First-principles data

Q: What does HSE06 give for In2Ga4PAs5 [P3m1]?
A: The theoretical maximum gap around the Fermi energy is 0.841 eV and the theoretical energy gap between occupied and unoccupied states is 0.841 eV.

Task: estimate the HSE06 result for a rhombohedral InAg4(10-11) slab [#166] (d_slab = 7.7 Å) (remark: doubtful: it includes the strain energy of another functional's geometry).
Answer: surface formation energy 0.63 J/m^2